Calculated properties

1. Al0.867B0.133N in P63mc, no. 186, random alloy: DFT-HSE06 energy gap Eg (VBM → CB at K) 6.18 eV
2. (110) zinc-blende MgTe surface, top layer MgTe, then MgTe: r²SCAN+rVV10 specific surface energy 0.47 J m⁻²
3. SrNiS2O8 in R-3, no. 148, Sr vacancy hopping, ion charge: 2, path: the easiest: HSE06 on a learned potential's paths migration barrier Em 3.06 eV
4. Cu2InGaTe4 in I-42m, (001) surface, ending in half a plane of Cu over 2 Te, from the bulk band edges: r²SCAN+rVV10 E_vac − E_CBM 4.28 eV
5. Ca5V3O14 in P63/m, no. 176, neutral missing vanadium atom (Va_V), V-rich: DFT-r2SCAN (remark: Another defect let the crystal relax to a form that is 4 meV per atom lower, so the crystal may be unstable, though in a metal so small a gain may come from the sampling of k-points) E_f 12.85 eV
6. wolframite-type MgMoO4 in P2/c, (110) surface, ending in 2 O over MgMo, from the bulk band edges: DFT-HSE06 E_vac − E_CBM 5.13 eV
7. WSeS in P-3m1, no. 164, Pm on the W site (PmW): r²SCAN+rVV10 with HSE06 band edges (remark: further charges may be stable; 4f levels left out) (1-/0) defect level above the top of the valence band 0.32 eV, (1-/0) defect level below the bottom of the conduction band 1.07 eV
8. MgCN2 in P63/mmc, (10-11) surface, ending in half a plane of Mg over N, from the bulk band edges: DFT-r2SCAN E_vac − E_CBM 0.52 eV
9. (001) alpha-VSr2O4 surface in I4/mmm, no. 139, top layer O, then Sr: DFT-r2SCAN E_vac − EF 1.97 eV
10. (20-23) TlZnSm surface in P63/mmc, no. 194, top layer half a plane of Sm, then Zn: DFT-r2SCAN half the trace of the surface stress tensor (tensile positive) 0.7 N/m
11. MgGe(PO4)2 in C2/m, (10-1) surface, ending in O over 3 O: DFT-r2SCAN E − E_VBM of occupied surface states 0.65 eV, energy of the lowest unoccupied surface state below the CBM 0.41 eV, half the trace of the surface stress tensor (tensile positive) 1.4 N/m
12. C2H5NaO6P2Zn in P21/c, Cl on O's site, site 4e at 0.38 0.54 0.08, in equilibrium with the phases into which the crystal would decompose: r²SCAN+rVV10 with HSE06 band edges energy of formation for net charge +1 with the electron chemical potential at the VBM -1.66 eV, energy of formation for net charge 0 with the electron chemical potential at the VBM 2.53 eV, energy of formation for net charge -1 with the electron chemical potential at the VBM 6.15 eV